PbTiSrBaO₆ (F-43m)
functional: MACE-MPA-0 (machine-learned potential)
atomic volume: 14.3 Å³/atom